DFT results

- non-crystalline Hf0.5Lu0.38Al0.12O0.7N0.7: r²SCAN+rVV10 (remark: a learned potential made the glass; this method failed its lab check; its conductivities tend to be low) k_AF (T = 600 K) 0.830 W/m·K
- non-crystalline Ge41Sb25Se34 (at.%): r²SCAN+rVV10 (remark: a learned potential made the glass; this method failed its lab check; its conductivities tend to be low) k_AF (T = 600 K) 0.181 W/m·K
- non-crystalline Ge5Te79Se16 (at.%): r²SCAN+rVV10 (remark: a learned potential made the glass; this method failed its lab check; its conductivities tend to be low) k_AF (T = 100 K) 0.128 W/m·K, k_AF (T = 150 K) 0.132 W/m·K, k_AF (T = 200 K) 0.133 W/m·K, k_AF (T = 250 K) 0.134 W/m·K, k_AF (T = 400 K) 0.135 W/m·K, k_AF (T = 500 K) 0.135 W/m·K
- amorphous La90Zr10 oxynitride with 39% N: r²SCAN+rVV10 (remark: a learned potential made the glass; this method failed its lab check; its conductivities tend to be low) k_AF (T = 100 K) 0.416 W/m·K, k_AF (T = 150 K) 0.531 W/m·K, k_AF (T = 200 K) 0.604 W/m·K, k_AF (T = 250 K) 0.651 W/m·K, k_AF (T = 400 K) 0.717 W/m·K, k_AF (T = 500 K) 0.736 W/m·K
- non-crystalline Ge29As22Se27S22 (at.%): r²SCAN+rVV10 (remark: a learned potential made the glass; this method failed its lab check; its conductivities tend to be low) k_AF (T = 100 K) 0.149 W/m·K, k_AF (T = 150 K) 0.161 W/m·K, k_AF (T = 200 K) 0.166 W/m·K, k_AF (T = 250 K) 0.169 W/m·K, k_AF (T = 400 K) 0.172 W/m·K, k_AF (T = 500 K) 0.173 W/m·K
- non-crystalline SnO2–Al2O3–In2O3 (81 mol% SnO2, 10.7 mol% Al2O3, 8.3 mol% In2O3): r²SCAN+rVV10 (remark: a learned potential made the glass; this method failed its lab check; its conductivities tend to be low) k_AF (T = 600 K) 0.935 W/m·K
- non-crystalline C43H21Si36 (mass density 2.476 g cm⁻³): r²SCAN+rVV10 (remark: a learned potential made the glass; this method failed its lab check; its conductivities tend to be low) k_AF (T = 100 K) 0.458 W/m·K, k_AF (T = 150 K) 0.720 W/m·K, k_AF (T = 200 K) 0.908 W/m·K, k_AF (T = 250 K) 1.04 W/m·K, k_AF (T = 400 K) 1.26 W/m·K, k_AF (T = 500 K) 1.33 W/m·K
- non-crystalline Ge9Sb15Te56S20 (at.%): r²SCAN+rVV10 (remark: a learned potential made the glass; this method failed its lab check; its conductivities tend to be low) k_AF (T = 100 K) 0.124 W/m·K, k_AF (T = 150 K) 0.129 W/m·K, k_AF (T = 200 K) 0.131 W/m·K, k_AF (T = 250 K) 0.132 W/m·K, k_AF (T = 400 K) 0.133 W/m·K, k_AF (T = 500 K) 0.133 W/m·K